We ran DFT-r2SCAN on the (110) face of orthorhombic Ba$_{2}$Sb$_{2}$O$_{7}$ in #74 (remark: may be polar) and found that its surface energy is 1.08 J/m2. When the (011) surface of Na2Ba3Ca5B6N12 in P-1 is calculated with DFT-r2SCAN (remark: may be polar), the surface energy is 1.19 J/m2. We ran r2SCAN+rVV10 on the (101) surface of VO(NO3)3 in P21/c and found that its surface energy is 0.15 J/m2. When the (11$\bar{2}$1) face of trigonal Ca$_{3}$Ga$_{3}$Ge$_{2}$SbO$_{14}$ in #150 is calculated with DFT-r2SCAN, the surface energy is 1.15 J/m2. We ran r2SCAN+rVV10 on the (11$\bar{2}$0) face of rhombohedral TeF$_{6}$ in #148 and found that its surface energy is 0.13 J/m2. We ran DFT-r2SCAN on the (100) face of orthorhombic Sr$_{3}$HgSnS$_{4}$F$_{4}$ in #20 and found that its surface energy is 0.21 J/m2. When the (100) face of tetragonal Mg$_{4}$Ga$_{2}$N in #141 is calculated with DFT-r2SCAN, the surface energy is 1.03 J/m2. We ran r2SCAN+U on the (110) face of triclinic NiAl$_{4}$GeO$_{9}$ in #2 and found that its surface energy is 1.71 J/m2. When the (104) face of tetragonal Ir$_{4}$Sn$_{5}$ in #116 is calculated with DFT-r2SCAN, the surface energy is 1.27 J/m2. We ran DFT-PBEsol on the (170) surface of TiTaB3 in Cmcm and found that its surface energy is 3.54 J/m2. When the (013) surface of WNiB in Pnma (no spin) is calculated with DFT-PBEsol, the surface energy is 3.51 J/m2. We ran DFT-r2SCAN on the (100) face of orthorhombic MnOs$_{2}$ in #63 and found that its surface energy is 2.96 J/m2.